DFT results

Crystal	Space group	Case	Theory	Calculated band gap Eg [eV]
BaNiPdP4	I-4m2	-1.5% uniaxial strain along [100]	DFT (PBEsol)	0.00
Ca3Ag3AsP2	No. 174	-	DFT (r2SCAN)	0.00
BTe3O3F15	P63/m	+3% biaxial strain in the (0001) plane, other dimensions held	HSE06+D3	6.47
Ba4Au4AsPBi2	P-6m2	-	DFT (PBEsol)	0.00
NdMgPO	R-3m	-	TASK	0.73
intermetallic Mg5Ni6Al	No. 71	-	r2SCAN+rVV10	0.00
barium magnesium lead oxide Ba6MgPbO2	No. 225	-	AM05	0.00
barium tin titanium oxide Ba2SnTiO6	No. 225	uniaxial [110] strain of -4.5%	GW (G₀W₀@PBE)	4.79
intermetallic Ru2Ir9Co	No. 123	at 3 gigapascals	SCAN+rVV10	0.00
gallium bismuth telluride GaBiTe2	No. 166	-	hybrid DFT (HSE06)	0.37
ordered Mg0.25Cd0.75S	No. 160	-	vdW-DF-cx	1.51
potassium sodium bismuth antimonide K6Na6BiSb3	No. 8	-	hybrid DFT (HSE06)	0.72